harmonic transition-state theory on rev-vdW-DF2 run on the reaction Mo(CH2CHCH2)Cp(CO)2* → Mo(CH2CHCH)Cp(CO)2* + H* on Mo(110) precovered with 1.7 (Cp) per nm², 1.75 nm² cell (remark: this method missed its lab check on clean surfaces' barriers; no saddle, as the path falls straight to the products; may be too fast, as any rise to the separated fragments isn't counted) finished: log10 of the reactive uptake coefficient at 300 °C, excluding site blocking by the layer = 0.0
ωB97M-V/SMD//B3LYP-D4 run on HF-mediated Ge–O bond scission in the GeO2 model cluster Ge(OH)2F-OGe(OH)3 in water, plus 3 explicit H2O, etchant conc. 1 M, proceeding associatively (remark: this method missed its lab check) finished: ΔG(separated reactants → reactant complex) at 25 °C = 13.6 kJ/mol, G(TS1) − G(separated reactants) for Ge–F bond formation with H transfer at 25 °C = 18.1 kJ/mol, ΔG(INT1, adduct) at 25 °C relative to separated reactants = -1.2 kJ/mol, ΔG of the second intermediate vs. separated reactants (adduct, 25 °C) = -1.5 kJ/mol, free energy of the Ge–O bond-forming transition state TS3 relative to the isolated reactants at 25 °C = 11.0 kJ/mol, ΔG(INT3, adduct) vs. separated reactants at 25 °C = -3.8 kJ/mol
hybrid DFT (HSE06) run on polar orthorhombic (Pca21) HfO2 with Gd on 3.12% of the cation sites and Ta on 3.12% of the cation sites, stress-free, one quasi-random Hf30GdTaO64 cell, single domain, axis 1 the long one and 3 along the polarization as counted from fluorite (remark: not checked against measurements) finished: piezoelectric stress coefficient e33 = -1.35 C/m2, piezoelectric stress coefficient e31 = -2.01 C/m2, piezoelectric stress coefficient e32 = -1.44 C/m2, piezoelectric stress coefficient e15 = -0.32 C/m2, piezoelectric stress coefficient e24 = 0.56 C/m2
DFT (r2SCAN) run on one F atom replacing one O atom in amorphous Ga-Zn oxide (Ga:Zn atomic ratio 1:5), on the site of a host O formerly bound to Zn (1.89 Å), Zn (1.94 Å), Zn (1.96 Å) and Zn (2.19 Å) (remark: a learned potential made the glass; not checked against measurements; one site in one model) finished: O vacancy filling energy relative to ½F2 (q = 0 empty, q = +1 filled, E_F at the CBM, negative if exothermic) = -4.07 eV, O vacancy filling energy relative to ½F2 (q = +2 empty, q = +1 filled, E_F at the CBM, negative if exothermic) = -4.40 eV
LDA on r2SCAN+rVV10 geometries run on freestanding (001)-oriented Hf0.5Zr0.5O2 thin film 6 cation layers thick, cut from the ferroelectric orthorhombic Pca2_1 phase, polar axis c, Hf and Zr in alternate planes, 1×2 cell, with 2 × (OH⁻ added on the positive face and H⁺ added on the negative face), doped with 2 La for Hf and 1 O vacancy per 53 Å² cell, dopants in the middle layers (remark: not checked against measurements; the doped film is only metastable) finished: solution energy (hexagonal La2O3 consumed, monoclinic HfO2 formed) = 0.299 eV per La
transition-state theory on r2SCAN+rVV10 run on bare Ru(0001), reaction [C4H9S]* + Ru(chd)(CO)3 → [C4H9S]Ru(chd)(CO)2* + CO (Ru(chd)(CO)3 = tricarbonyl(1,3-cyclohexadiene)ruthenium) at a full inhibitor layer of butanethiol (bound by BuSH → C4H9S* + ½ H2; 5.7 per nm²), less one molecule per cell,, 1.57 nm² cell, gas at 10 Pa (remark: not checked against measurements; from a constrained structure, not a true saddle; the final products' energy is unknown; the top may be a constrained point on the way into the layer; with estimated vibrations) finished: log10(net TOF / s⁻¹) at 150 °C, without competing reactions = -37.6, log10(net TOF / s⁻¹) at 250 °C, without competing reactions = -30.8, log10(net TOF / s⁻¹) at 350 °C, without competing reactions = -26.2
HSE06 on r2SCAN geometries run on amorphous In2O3, O atom (bonded to 3 In; 2.70 Å from the defect) at interstitial H (charge +1; as a hydroxyl; nearest metals In at 2.6 Å, In at 2.6 Å, In at 2.9 Å, In at 3.0 Å and In at 3.2 Å) (remark: such values missed their lab check; a learned potential made the glass) finished: ¹⁷O quadrupolar coupling constant C_Q = 4.69 MHz
HISS run on 4H-SiC (space group P6_3mc, #186), complex of an O substitutional on C and a vacancy on the Si sublattice, hk configuration, C(h) and Si(k) sites, total magnetic moment 2 μ_B for q = 0 and 1 μ_B for q = -1 (remark: such values missed their lab check) finished: spectral width of the emission at T = 0 K (e⁻ capture, initial q = 0) = 0.42 eV, full width at half maximum of the emission band at 0 K for hole capture at charge -1 = 0.39 eV
optB88-vdW//rev-vdW-DF2 run on AlH(CH3)I* dissociation to AlH(CH3)* + I* on the (110) face of the γ phase of TiAl, Al-terminated (remark: the same calculation in rev-vdW-DF2 missed its lab check) finished: forward activation barrier from the adsorbed reactant = 0.06 eV, energy of the activated complex relative to the reactant in the gas phase = -1.82 eV
r2SCAN on HSE06 geometries run on beta-Si3N4, Ge substitutional on N, charge -2, spin 1/2, on the N site with 3 Si at a mean 1.74 Å, about Cs symmetry, nucleus: N with 3 Si at 1.72 to 1.76 Å, 3.09 Å from the atom with the most spin (remark: this charge is never the stable one; in a test radical the isotropic part was over 25% off the all-electron value) finished: ¹⁴N Fermi contact hyperfine constant = 32.0 MHz, nitrogen-14 anisotropic hyperfine parameter (A∥ − a)/2 = 1.84 MHz
LAK on r2SCAN geometries run on amorphous In-Ga-Zn oxide (In:Ga:Zn = 3:1:1), O atom (of a hydroxyl; neighbours In at 2.20 Å (which has 5 O), In at 2.26 Å (5 O), In at 2.36 Å (4 O); H at 0.972 Å; 0.97 Å from the defect) at an O vacancy holding two H (charge +2; as one H on metal and a hydroxyl; the missing O was bonded to 2 In and 2 Zn; nearest metals In at 2.0 Å, Zn at 2.2 Å, In at 2.4 Å, Zn at 2.7 Å and Zn at 3.1 Å) (remark: such values missed their lab check; a learned potential made the glass) finished: ¹⁷O quadrupolar coupling constant C_Q = -5.40 MHz, asymmetry η_Q of the quadrupole coupling tensor = 0.39
CCSD(T)//ωB97X-D3(BJ) run on gas-phase dissociative electron attachment e⁻ + PH2(NEt2) → PH2⁻ + NEt2 (remark: not checked against measurements) finished: thermochemical onset at 0 K = 1.54 eV
ωB97M-V//ωB97X-D3(BJ) run on gaseous BaCl⁻, anion of: barium monochloride finished: ground-state 2S + 1 value = 1
B2GP-PLYP-D3(BJ)//ωB97X-D3(BJ) run on gas-phase electron-impact dissociative ionization e + TiCl3(NH3) → TiCl3⁺ + NH3 + 2e (remark: not checked against measurements) finished: thermochemical onset at 0 K = 10.03 eV
RPBE on r2SCAN geometries run on Mo2N (space group I41/amd), Mn migration by the interstitial mechanism finished: transition-state manganese magnetic moment = 0.49 Bohr magnetons
RPBE//r2SCAN+rVV10 run on monolayer MoS2, after adsorbing 1.4 H per nm², removal of one surface atom as H2S(g), 1.40 nm² cell (remark: not checked against measurements; an upper bound) finished: minimum removal energy over the sites sampled, any ligands coming from the surface = -1.12 eV